{"formula": "a-InGaZnO4 model prepared by cooling at 3 K/ps", "case": "O atom (bonded to 2 In and 3 Zn; to 2 In and 2 Zn without the defect; 2.66 Å from the defect) at an O vacancy holding one H (charge -1; as H on metal; the missing O was bonded to 1 In, 1 Ga and 2 Zn; nearest metals Zn at 1.6 Å, Zn at 1.9 Å, Ga at 2.2 Å, In at 2.6 Å and Ga at 3.0 Å)", "xc": "LAK on r2SCAN geometries", "remark": "such values missed their lab check; a learned potential made the glass; metals trap two of the electrons, and in HSE06 such forms are almost never as stable as charge +1; the sign means little, as η is near 1", "quadrupole coupling C_Q of ¹⁷O [MHz]": -1.39}